Computed values

compound; case; functional; remark; result
amorphous SiO2 with 1.4 free OH per nm²; ligand transfer O* + SOCl2 → O-SOCl* + Cl*, which hands Cl to a top Si atom (originally bonded to 4 O), 1.45 nm² cell; rev-vdW-DF2//r2SCAN+rVV10; "not checked against measurements; one patch of a glass that a learned potential made; the site is in a strained three-membered ring; the surface is metastable, as it has a lower form"; "reactant adsorption energy before reaction (negative means binding) -0.65 eV; energy of reaction, separated reactants to product -1.02 eV"
low-density a-InGaZnO4 model with ρ = 5.53 g·cm⁻³; "O atom (bonded to 2 In and 1 Ga; 3.99 Å from the defect) at an O vacancy holding two H (charge 0; as two H on metals; the missing O was bonded to 1 Ga and 2 Zn; nearest metals Zn at 1.7 Å, Ga at 2.2 Å, Zn at 2.6 Å, Zn at 3.3 Å and Ga at 3.7 Å)"; r²SCAN; "not checked against measurements; a learned potential made the glass; includes a lasting rearrangement of the glass; with the core hole its sign may differ"; "initial-state O 1s core-level shift (CLS) from the mean O binding energy in the defect-free film -0.19 eV; O 1s BE shift (initial state only, same atom, defective minus pristine) -0.14 eV"